tetragonal ReMnSr₂Si₂ in P4̄m2 by r2SCAN+rVV10 (remark: doubtful: the cell and its end members may not have kept one structure) => formation energy referenced to the P4/nmm phases of SrMnSi and SrReSi -57.09 meV/atom
tetragonal MnCrMg₆O₈ in P4/mmm, neutral interstitial O, 32-atom supercell, elemental reference states by r²SCAN => E_f 0.8 eV
hexagonal Al₂SrP₂ in P6₃/mmc, Si substitutional on Al, 1 in every 12 substituted by r²SCAN => substitutional energy 1.5 eV
tetragonal ZnTl₂F₄ in I4/mmm, (001) facet, d_slab = 20.7 Å by HISS => E_vac − E_VBM 7.2 eV
tetragonal In₂CuPSe₂ in I4̄m2, (100) facet, d_slab = 8.2 Å by HSE => E_vac − E_VBM 5.2 eV
monoclinic V₃TiC₂As₂ in Cm by r²SCAN => calculated density 6.422 g/cm^3, average nearest-neighbor distance 2.196 angstrom, avg. distance from As to its 6 NNs 2.549 angstrom
orthorhombic Cr₃WV₂ in Cmmm, (100) facet, d_slab = 8.3 Å by HSE => work function φ 4.9 eV
orthorhombic Zn₄SSe₂Te in Amm2 by PET-OMAD-S (machine-learned potential) => incompressibility 60 GPa
Sr2MgZn in P4/mmm, (110) surface, 5.5 Å film by GGA-PBEsol => theoretical bandgap 0.0 eV
rhombohedral Al₇Nb₆ in R3̄m by GGA-PBEsol => E_form -0.3 eV per atom
monoclinic ZnMnF₄ in P2₁/c, (010) facet, d_slab = 4.8 Å by GGA-PBEsol (remark: not the ground state) => E_vac − E_CBM 4.1 eV
orthorhombic VZr₂Hf₄Sb₂ in Amm2 by GGA-PBEsol => calculated density 10.62 g/cm^3, average nearest-neighbor distance 2.815 angstrom, lattice constant a 3.647 angstrom, b-axis length 13.31 angstrom, c lattice constant 7.670 angstrom, avg. distance from Zr to its 2 NNs 2.618 angstrom